Computed values

formula & system & functional & ⟨Z*⟩ of La [e] & ⟨Z*⟩ of Hf [e] & ⟨Z*⟩ of O [e] & ⟨Z*⟩ of F [e] \\
\hline
monoclinic HfO$_2$ of space group P21/c doped with La at a 12.5% cation-site fraction and F at a 6.25% anion-site fraction & relaxed lattice parameters and positions (zero stress), one Hf$_{28}$La$_4$O$_{60}$F$_4$ SQS, no configurational averaging & r2SCAN+rVV10 & 4.31 & 5.08 & -2.56 & -1.54 \\